DFT results

bare wurtzite ZnO(10-10), ordered monolayer of the phosphonic acid C18H39O3P (R-PO(OH)2 → RPO3H* + H*, R = octadecyl, H* on a surface anion), 2.39 × 10¹⁴ molecules/cm², 2 per cell; BEEF-vdW on rev-vdW-DF2 geometries (remark: not checked against measurements; protons moved, so the layer isn't quite the equation's product); grafting energy per molecule from the vapour onto the ungrafted surface (favourable when negative) -4.15 eV
adsorbate-free anatase TiO2(101), ordered monolayer of the amine C6H7N (R-NH2 → RNH2*, R = phenyl), 5.17 × 10¹⁴ molecules/cm², 2 per cell; rev-vdW-DF2 (remark: not checked against measurements); grafting energy per molecule from the vapour onto the ungrafted surface (favourable when negative) -1.00 eV; area-normalized reaction energy with respect to the uncoated substrate and the vapor (negative values favorable) -5.2 eV/nm²
clean Co(0001) single-crystal surface, ordered monolayer of the amine C12H27N (R-NH2 → RNH2*, R = dodecyl), 4.76 × 10¹⁴ molecules/cm², 1 per cell; r2SCAN+rVV10 on rev-vdW-DF2 geometries (remark: not checked against measurements); grafting energy per molecule from the vapour onto the ungrafted surface (favourable when negative) -1.73 eV; Φ_bare 5.12 eV
clean Mo(110) single-crystal surface, ordered monolayer of the amine C6H7N (R-NH2 → RNH2*, R = phenyl), 3.58 × 10¹⁴ molecules/cm², 1 per cell; BEEF-vdW on rev-vdW-DF2 geometries (remark: not checked against measurements); grafting energy per molecule from the vapour onto the ungrafted surface (favourable when negative) -0.46 eV; Φ_bare 4.79 eV
bare W(110), ordered monolayer of the alkyne C20H38 (R-C≡CH → RCC* + ½ H2, R = octadecyl), 3.54 molecules per nm², 1 per cell; rev-vdW-DF2 (remark: not checked against measurements); grafting energy per molecule from the vapour onto the ungrafted surface (favourable when negative) -5.30 eV; area-normalized reaction energy with respect to the uncoated substrate and the vapor (negative values favorable) -18.8 eV/nm²; Φ_bare 5.06 eV
pristine (001) facet of monoclinic-phase WO3, ordered monolayer of the carboxylic acid C9H18O2 (R-COOH → RCOO* + H*, R = octyl, H* on a surface anion), 3.69 × 10¹⁴ molecules/cm², 2 per cell; BEEF-vdW on rev-vdW-DF2 geometries (remark: not checked against measurements; protons moved, so the layer isn't quite the equation's product); grafting energy per molecule from the vapour onto the ungrafted surface (favourable when negative) -1.37 eV
pristine (-111) facet of monoclinic-phase ZrO2, ordered monolayer of the phosphonic acid C2H7O3P (R-PO(OH)2 → RPO3H* + H*, R = ethyl, H* on a surface anion), 4.51 × 10¹⁴ molecules/cm², 2 per cell; r2SCAN+rVV10 on rev-vdW-DF2 geometries (remark: not checked against measurements; a proton has passed between the heads, so the equation gives their average form); grafting energy per molecule from the vapour onto the ungrafted surface (favourable when negative) -3.01 eV
pristine Cu2O(111), ordered monolayer of the thiol C11H24OS (R-SH → RS* + H*, R = 11-hydroxyundecyl, H* on a surface anion), 3.23 × 10¹⁴ molecules/cm², 1 per cell; optB88-vdW on rev-vdW-DF2 geometries (remark: not checked against measurements; a non-stoichiometric surface may be more stable; includes a rearrangement of the surface); grafting energy per molecule from the vapour onto the ungrafted surface (favourable when negative) -2.98 eV
bare Cu(100), ordered monolayer of the amine C8H19N (R-NH2 → RNH2*, R = octyl), 3.94 molecules per nm², 1 per cell; optB88-vdW on rev-vdW-DF2 geometries (remark: not checked against measurements); grafting energy per molecule from the vapour onto the ungrafted surface (favourable when negative) -1.60 eV
clean Pt(111) single-crystal surface, ordered monolayer of the thiol C12H10S (R-SH → RS* + ½ H2, R = biphenyl-4-yl), 3.75 × 10¹⁴ molecules/cm², 1 per cell; r2SCAN+rVV10 on rev-vdW-DF2 geometries (remark: not checked against measurements); grafting energy per molecule from the vapour onto the ungrafted surface (favourable when negative) -2.38 eV; Φ_bare 5.82 eV
clean Ru(0001) single-crystal surface, ordered monolayer of the thiol C11H24S (R-SH → RS* + ½ H2, R = undecyl), 4.54 × 10¹⁴ molecules/cm², 2 per cell; optB88-vdW on rev-vdW-DF2 geometries (remark: not checked against measurements); grafting energy per molecule from the vapour onto the ungrafted surface (favourable when negative) -3.25 eV
H-terminated Si(100)-(2×1) (one H per dimer atom), ordered monolayer of the alkyne C20H38 (Si-H* + R-C≡CH → Si-CH=CHR*, R = octadecyl), 3.38 × 10¹⁴ molecules/cm², 2 per cell; optB88-vdW on rev-vdW-DF2 geometries (remark: not checked against measurements); grafting energy per molecule from the vapour onto the ungrafted surface (favourable when negative) -4.11 eV
clean Ta(110) single-crystal surface, ordered monolayer of the phosphonic acid C8H19O3P (R-PO(OH)2 → RPO3H* + ½ H2, R = octyl), 3.72 × 10¹⁴ molecules/cm², 2 per cell; r2SCAN+rVV10 on rev-vdW-DF2 geometries (remark: not checked against measurements); grafting energy per molecule from the vapour onto the ungrafted surface (favourable when negative) -3.77 eV; Φ_bare 5.00 eV
α-cristobalite SiO2(101) with 4.9 Q³ silanols per nm², ordered monolayer of the aminosilane C6H17NSi (O-H* + R-SiMe2(NMe2) → O-SiMe2R* + HNMe2, R = ethyl), 2.45 × 10¹⁴ molecules/cm², 2 per cell; optB88-vdW on rev-vdW-DF2 geometries (remark: not checked against measurements); grafting energy per molecule from the vapour onto the ungrafted surface (favourable when negative) -1.20 eV
clean Ag(111) single-crystal surface, ordered monolayer of the thiol C4H10S (R-SH → RS* + ½ H2, R = butyl), 5.56 × 10¹⁴ molecules/cm², 2 per cell; rev-vdW-DF2 (remark: not checked against measurements; without the metal adatoms that real thiolates bind); grafting energy per molecule from the vapour onto the ungrafted surface (favourable when negative) -0.92 eV; area-normalized reaction energy with respect to the uncoated substrate and the vapor (negative values favorable) -5.1 eV/nm²
clean Au(111) single-crystal surface, ordered monolayer of the thiol C7H8S (R-SH → RS* + ½ H2, R = benzyl), 4.58 × 10¹⁴ molecules/cm², 2 per cell; r2SCAN+rVV10 on rev-vdW-DF2 geometries (remark: not checked against measurements; without the metal adatoms that real thiolates bind; without the herringbone reconstruction); grafting energy per molecule from the vapour onto the ungrafted surface (favourable when negative) -1.10 eV
pristine (001) facet of monoclinic-phase HfO2, ordered monolayer of the carboxylic acid C19H38O2 (R-COOH → RCOO* + H*, R = octadecyl, H* on a surface anion), 2.53 × 10¹⁴ molecules/cm², 2 per cell; BEEF-vdW on rev-vdW-DF2 geometries (remark: not checked against measurements; includes a rearrangement of the surface); grafting energy per molecule from the vapour onto the ungrafted surface (favourable when negative) -3.16 eV
adsorbate-free α-Al2O3(0001), ordered monolayer of the carboxylic acid C5H10O2 (R-COOH → RCOO* + H*, R = butyl, H* on a surface anion), 5.11 × 10¹⁴ molecules/cm², 1 per cell; optB88-vdW on rev-vdW-DF2 geometries (remark: not checked against measurements); grafting energy per molecule from the vapour onto the ungrafted surface (favourable when negative) -2.71 eV
pristine TiN(100), ordered monolayer of the amine C18H39N (R-NH2 → RNH2*, R = octadecyl), 3.74 × 10¹⁴ molecules/cm², 1 per cell; r2SCAN+rVV10 on rev-vdW-DF2 geometries (remark: not checked against measurements); grafting energy per molecule from the vapour onto the ungrafted surface (favourable when negative) -2.46 eV; Φ_bare 2.80 eV
pristine AlN(10-10), ordered monolayer of the thiol C12H26S (R-SH → RS* + H*, R = dodecyl, H* on a surface anion), 4.32 × 10¹⁴ molecules/cm², 2 per cell; optB88-vdW on rev-vdW-DF2 geometries (remark: not checked against measurements); grafting energy per molecule from the vapour onto the ungrafted surface (favourable when negative) -4.36 eV